Computed values

DFT (PBEsol) gives BaTiSe3 [P3m1, trigonal] (under +4.5% shear between [0001] and [11-20]) a lowest zone-center optical phonon frequency (negative if imaginary) of 76.59 cm-1.
MACE-MPA-0 (machine-learned potential) predicts that HfZrCuNiSn4 [Pmm2, orthorhombic] has a lowest zone-center optical phonon frequency (negative if imaginary) of 35.96 cm-1.
PET-OMAD-S (machine-learned potential) gives Cs6BiSbSe6 [R3m] a lowest zone-center optical phonon frequency (negative if imaginary) of 20.39 cm-1.
PET-OMat-S+D3(BJ) (machine-learned potential) predicts that MgAgScSe3 [Cm] has a lowest zone-center optical phonon frequency (negative if imaginary) of 24.13 cm-1.